First-principles data

Within r2SCAN+rVV10, a surface Cu atom (bonded to 9 Cu, and to C of the adsorbate; 0.1 Å above the adsorbate-free surface's top heavy atom; one of 3 alike) beside the adsorbed product of the step AlMe2(OiPr) → AlMe(OiPr)* + Me* on Cu(111) (clean surface) (coverage 1.14 per nm²) (remark: the product may have lower forms) is found to have a smallest bonded Cu–Cu distance of 2.50 angstrom, a longest Cu–Cu bond length of 2.55 angstrom and a copper–carbon bond distance to the adsorbate of 2.21 angstrom.